We ran LDA on ordered AlAs0.5Sb0.5 (P-4m2) and found that its B_0 is 64 GPa.
When In2Ga3PAs4 (R3m) is calculated with PBEsol, the B_0 is 64 GPa.
We ran r2SCAN on In3Al2N5 (I-4m2) and found that its B_0 is 165 GPa.
We ran PET-OMAD-S (machine-learned potential) on RuIrGa2 (Fm-3m) and found that its B_0 is 216 GPa.
When YCuBaSe3 (P2_1/m) is calculated with PET-MAD-S 1.6 (machine-learned potential), the B_0 is 46 GPa.
We ran PET-OMat-S (machine-learned potential) on Mg2B (P-3m1) and found that its B_0 is 61 GPa.
When Cu2AuSiS4 (I-42m) is calculated with PET-MAD-S 1.6 (machine-learned potential), the B_0 is 82 GPa.
When AlTiLaGe2 (I-4m2) is calculated with PET-OMat-S (machine-learned potential), the B_0 is 83 GPa.
When ZrTi4C4 (I4/m) is calculated with PBEsol, the B_0 is 213 GPa.
We ran PET-OMAD-S+D3(BJ) (machine-learned potential) on InSb3STe3Se2 (Cm) and found that its B_0 is 48 GPa.
We ran SevenNet-l3i5 (machine-learned potential) on Cs2ZrBr5I (I4mm) and found that its B_0 is 9 GPa.
We ran PBEsol on MoNbTaP3 (R3) and found that its B_0 is 216 GPa.
We ran PBEsol on PdSe2 (Pa-3) (at 4 GPa) and found that its B_0 is 117 GPa.
When Rb3HCl2 (P-3m1) is calculated with PET-MAD-S 1.6+D3(BJ) (machine-learned potential), the B_0 is 15 GPa.
When Nb2Ti6CN (Fm-3m) is calculated with HSE06, the B_0 is 183 GPa.
When In2AgNi2Pd (Cmmm) is calculated with MACE-MPA-0 (machine-learned potential), the B_0 is 88 GPa.
When ordered As2Te2Se0.5S0.5 (P2/m) is calculated with rVV10, the B_0 is 38 GPa.
We ran rVV10 on TiWS2Se2 (P-6m2) and found that its B_0 is 49 GPa.
When ScGaN2 (R-3m) is calculated with PBEsol, the B_0 is 218 GPa.
When MnTi3 (Immm) is calculated with MACE-MPA-0 (machine-learned potential), the B_0 is 154 GPa.
We ran PBEsol on ScNa2BO4 (I-4) and found that its B_0 is 82 GPa.
We ran PBEsol on ordered SrMnSn0.5Ge0.5 (Imma) (remark: not the ground state) and found that its B_0 is 41 GPa.
We ran PET-MAD-S 1.6 (machine-learned potential) on Ba3SrCa4Sn4 (Pm) and found that its B_0 is 30 GPa.
When Ta4CN3 (Pmm2) is calculated with MACE-MPA-0 (machine-learned potential), the B_0 is 366 GPa.
When ZrSr2Ba4O8 (I4/mmm) is calculated with rigid-ion Morse (force field), the B_0 is 60 GPa.
When V3Ag (Cmmm) is calculated with HSE12s (remark: doubtful: it relaxed to a cell whose proportions differ from the given one's by over 8%), the B_0 is 172 GPa.
When Ga2Hf2La (I4/mmm) is calculated with PBEsol, the B_0 is 88 GPa.
We ran r2SCAN on PtNi3Sc4Sb4 (P-43m) and found that its B_0 is 115 GPa.
We ran PET-OMat-S (machine-learned potential) on Sc2SbTe (R-3m) and found that its B_0 is 62 GPa.
When Na2KP (Pmmn) is calculated with PET-OMAD-S (machine-learned potential), the B_0 is 18 GPa.
We ran rVV10 on SnTiTa2S8 (P-1) and found that its B_0 is 37 GPa.
We ran PBEsol on SrCuPF (P4/nmm) and found that its B_0 is 75 GPa.